Within r²SCAN+rVV10, a free-standing (0001) film of 2 cation layers cut from hexagonal (P-3m1) La2O3 (indices defined for lattice constants 3.9, 3.9, 6.1 Å, nothing adsorbed) (remark: not checked against measurements) is found to have an average metal–oxygen bond distance for surface O bonded to 3 cations of 2.35 Å and an average net atomic charge (Bader) of surface oxygen with 3 cation neighbors of -1.38 e.
Within rev-vdW-DF2//r²SCAN+rVV10, SiF4 adsorbed on hydroxylated bixbyite Y2O3(111), with 3.1 bridging OH per nm² (coverage 0.52 per nm², intact) (remark: not checked against measurements) is found to have a ΔE_ads (negative means binding) of -2.17 eV.
Tricarbonyl(trimethylenemethane)ruthenium adsorbed on a full inhibitor layer of butanal (bound by butanal → C4H7O* + ½ H2; 5.6 per nm²) on pristine TiN(100) (10 Pa gas pressure, 1.78 nm² cell) was studied in transition-state theory on rev-vdW-DF2//r²SCAN+rVV10 (remark: not checked against measurements; its electronic state is in doubt; with estimated vibrations), where its log10 of the equilibrium fractional coverage by the intact molecule at 250 °C, ignoring reactions equals -10.7.
Within r²SCAN+rVV10, a gain peak (mostly the As-H stretch of AsH2 bonded to Si) in the infrared difference spectrum (after less before, reacting groups only, field normal to the surface, 20 cm-1 line width) of the step AsH3(g) → AsH2* + H* (at neighbouring atoms of two dimers in one row (bare Si and bare Ge)) on clean Si(001)-(2×1) surface (2.4 nm² surface cell) (remark: not checked against measurements; this method's intensities are noisy on Si and Ge, and weak ones by twofold or more; the product may have lower forms) is found to have an IR intensity increase ΔI per cell, as one line of the same peak height of 4.3 km/mol.
The reaction MoCl5 → MoCl5* (between the inhibitors) at a full inhibitor layer of butanal (bound by butanal → C4H7O* + ½ H2; 5.9 per nm²) on clean Mo(110) (surface cell area 1.54 nm²) was studied in rev-vdW-DF2//r²SCAN+rVV10 (remark: not checked against measurements; the inhibitors move aside, over an unknown barrier; the top may be a constrained point on the way into the layer), where its apparent barrier (transition state vs. separated reactants) equals -0.11 eV.
Within harmonic transition-state theory on rev-vdW-DF2, the dissociation of (CH3)2NNH2* into N(CH3)2* and NH2* on Mo/N-terminated β-Mo2N(001) (remark: this method missed its lab check on barriers) is found to have a log₁₀ of the forward rate constant kf (s⁻¹) at 200 °C of 11.6, a log₁₀ of the forward rate constant kf (s⁻¹) at 300 °C of 11.9, a log₁₀ of the forward rate constant kf (s⁻¹) at 400 °C of 12.1, a base-10 logarithm of the per-site reverse rate constant in s⁻¹ at 300 °C and unit coverages of -4.9 and a reactive sticking coefficient at 300 °C (log10) of 0.0.
Within PBE0-D3(BJ) on r²SCAN+rVV10 geometries, the reaction Si-N + H2S → Si-SH + H-N of one molecule with one Si-N bond in hydrogenated amorphous silicon carbonitride (SiCN:H) with 39% H (modelled as Si36N22C28H54) (at one 1.81 Å bond picked as typical, with the attacked Si bonded to 1 H, 1 N and 2 C, and the leaving N to 3 Si at angles of 109° and 123° to the bond) (remark: not checked against measurements; the glass is a bond-switching model; includes a lasting rearrangement of the glass) is found to have a reactant complex energy with respect to the isolated molecule and the empty glass of -0.02 eV.
An arsenic dopant on a scandium site (AsSc) in cubic Sc2O3 (Ia-3) (at the 8a Wyckoff position with 6 O nearest neighbours, average distance 2.12 Å) was studied in r²SCAN, where its Q_Bader(As), q = +2 equals 2.85 e and its Q_Bader(As), q = 0 equals 1.76 e.
gaseous OsF3 (name: osmium trifluoride) was studied in ωB97X-D3(BJ), where its zero point energy (ZPE) equals 0.158 eV.
Al(N(CH3)2)2 + CoCl2 → Al(N(CH3)2)2Cl + CoCl (all species adsorbed, CoAl(110), Al/Co termination) was studied in r²SCAN+rVV10//rev-vdW-DF2 (remark: the same calculation in rev-vdW-DF2 missed its lab check; the energy of spin polarization is rev-vdW-DF2's; may be too high, as its change with spin is borrowed; a lower minimum lies just before the saddle; the slab's lower magnetic state isn't used), where its activation energy Ea (reference: reactants adsorbed separately) equals 0.62 eV.
An oxygen–hydrogen defect pair (O_i–H_i) in m-ZrO2 (charge state -1, C1 symmetry) was studied in RPBE at r²SCAN's lattice, where its d(H···O) from the defect H to the closest acceptor it faces equals 1.948 Å and its O–H bond length at the defect equals 0.972 Å.
Within r²SCAN on r²SCAN+rVV10 geometries, one He atom in InGaZnO4 in the amorphous state (deepest energy well in a single cell, centered 1.35 Å from the closest atom of the undisturbed matrix, with a closest contact of 2.55 Å between He and O) (remark: not checked against measurements; a learned potential made the glass; bonds of the glass change) is found to have an insertion energy (from the gas phase, negative when bound) of 0.32 eV.